Simulation summary

When the Al–Ge antisite pair in aluminogermanate sodalite Li4Al3Ge3O12I (charge: 0) is calculated with DFT-r2SCAN, the energy to exchange two nearby atoms is 0.76 eV.
We ran DFT-r2SCAN on the As–Ga antisite pair in cubic Ga4As3P (P-43m, No. 215) (charge: 0) and found that its energy to exchange two nearby atoms is 2.78 eV.
We ran DFT-r2SCAN on the Fe–Ge antisite pair in CuAl2-type iron digermanide (charge: 0) and found that its energy to exchange two nearby atoms is 2.84 eV.
We ran DFT-r2SCAN on Ba and Si on each other's sites in BaSi7N10 (Pc) (charge: 0) (remark: ends as another defect, in which an exchanged atom lies far from the site that it was given) and found that its energy to exchange two nearby atoms is 10.35 eV.
When Pd and Tl on each other's sites in Sr4PdTl3 (P4/mmm) (charge: 0) is calculated with DFT-r2SCAN, the energy to exchange two nearby atoms is 0.45 eV.
When the Bi–Ni antisite pair in orthorhombic Ni-Bi compound NiBi3 (Pnma, No. 62) (charge: 0) is calculated with r²SCAN+rVV10, the energy to exchange two nearby atoms is 3.23 eV.
When the B–Co antisite pair in orthorhombic Co5B16 (cobalt boride) (Pmma, No. 51) (charge: 0) is calculated with DFT-r2SCAN, the energy to exchange two nearby atoms is 3.02 eV.
When the Ag–Ba antisite pair in triclinic BaAgF6 (barium silver fluoride) (P-1, No. 2) (charge: 0) is calculated with DFT-r2SCAN (remark: ends as another defect, in which an exchanged atom lies far from the site that it was given), the energy to exchange two nearby atoms is 3.42 eV.
When the Mg–Te antisite pair in tetragonal Mg4TeSe2S (P-4m2, No. 115) (charge: 0) is calculated with r²SCAN+rVV10 (remark: ends as another defect, in which an exchanged atom lies far from the site that it was given), the energy to exchange two nearby atoms is 5.14 eV.
When the Cu–Ti antisite pair in monoclinic Cu2TiTe3 (copper titanium telluride) (C2/m, No. 12) (charge: 0) is calculated with DFT-r2SCAN, the energy to exchange two nearby atoms is 1.48 eV.
When the As–Sb antisite pair in cubic Al4SbAs3 (P-43m, No. 215) (charge: 0) is calculated with r²SCAN+rVV10, the energy to exchange two nearby atoms is -0.17 eV.
We ran DFT-r2SCAN on the Ag–Cu antisite pair in hexagonal AgCuAl2O4 (silver copper aluminum oxide) (P-6m2, No. 187) (charge: 0) and found that its energy to exchange two nearby atoms is 0.32 eV.
We ran r²SCAN+rVV10 on the Cd–Hg antisite pair in cubic Hg3CdTe4 (mercury cadmium telluride) (P-43m, No. 215) (charge: 0) and found that its energy to exchange two nearby atoms is -0.01 eV.
We ran DFT-r2SCAN on the Fe–Si antisite pair in hexagonal Sc2Fe3Si (scandium iron silicide) (P63/mmc, No. 194) (charge: 0) and found that its energy to exchange two nearby atoms is 1.25 eV.
When Al and Fe on each other's sites in HoFe4Al8 (I4/mmm) (charge: 0) is calculated with DFT-r2SCAN, the energy to exchange two nearby atoms is 0.69 eV.
When the Cr–Si antisite pair in cubic chromium monosilicide (P213, No. 198) (charge: 0) is calculated with DFT-r2SCAN, the energy to exchange two nearby atoms is 1.49 eV.
When the Ir–Sn antisite pair in NiAs-type IrSn (P63/mmc, No. 194) (charge: 0) is calculated with DFT-r2SCAN, the energy to exchange two nearby atoms is 3.07 eV.
When In and Zr on each other's sites in Zr6CoIn2 (P-62m) (charge: 0) is calculated with DFT-r2SCAN, the energy to exchange two nearby atoms is 0.83 eV.
When Ca and In on each other's sites in Ca4In2O (I41/amd) (charge: 0) is calculated with DFT-r2SCAN, the energy to exchange two nearby atoms is 3.01 eV.
We ran DFT-r2SCAN on the Al–Sc antisite pair in L12 scandium trialuminide (Pm-3m, No. 221) (charge: 0) and found that its energy to exchange two nearby atoms is 3.08 eV.
When the Co–Cu antisite pair in tetragonal Sr2Cu2CoO2S2 (I4/mmm, No. 139) (charge: 0) is calculated with DFT-r2SCAN, the energy to exchange two nearby atoms is 0.84 eV.
We ran DFT-r2SCAN on Cu and Ge on each other's sites in orthorhombic Cu2GeSe3 (Imm2) (charge: 0) and found that its energy to exchange two nearby atoms is 1.17 eV.
We ran r²SCAN+rVV10 on the S–Sb antisite pair in monoclinic antimony trisulfide (C2/m, No. 12) (charge: 0) and found that its energy to exchange two nearby atoms is 1.56 eV.
We ran DFT-r2SCAN on the Na–U antisite pair in orthorhombic sodium monouranate (Pbam, No. 55) (charge: 0) and found that its energy to exchange two nearby atoms is 4.34 eV.
When the Cs–K antisite pair in rhombohedral Cs4KLiFe2F12 (R-3m, No. 166) (charge: 0) is calculated with r²SCAN+U, the energy to exchange two nearby atoms is 1.19 eV.
We ran DFT-r2SCAN on the S–V antisite pair in orthorhombic vanadium monosulfide (Cmcm, No. 63) (charge: 0) (remark: ends as another defect, in which an exchanged atom lies far from the site that it was given) and found that its energy to exchange two nearby atoms is 9.19 eV.
When the Co–Ge antisite pair in orthorhombic YCoGe (yttrium cobalt germanide) (Pnma, No. 62) (charge: 0) is calculated with DFT-r2SCAN, the energy to exchange two nearby atoms is 1.87 eV.
We ran DFT-r2SCAN on Mg and W on each other's sites in wolframite-type MgWO4 (P2/c) (charge: 0) and found that its energy to exchange two nearby atoms is 4.34 eV.
We ran DFT-r2SCAN on the Al–Pt antisite pair in rhombohedral Sc-Pt-Cu-Al compound Sc4PtCu2Al (R-3m, No. 166) (charge: 0) and found that its energy to exchange two nearby atoms is 0.13 eV.
When the La–Mo antisite pair in orthorhombic La2Mo2O7 (lanthanum molybdenum oxide) (Pnnm, No. 58) (charge: 0) is calculated with r²SCAN+U, the energy to exchange two nearby atoms is 3.69 eV.
When In and Pd on each other's sites in SrPdIn2 (Cmcm) (charge: 0) is calculated with DFT-r2SCAN, the energy to exchange two nearby atoms is 1.24 eV.
We ran DFT-r2SCAN on the Al–Cd antisite pair in rhombohedral CdAl4As4S (R3m, No. 160) (charge: 0) and found that its energy to exchange two nearby atoms is 0.41 eV.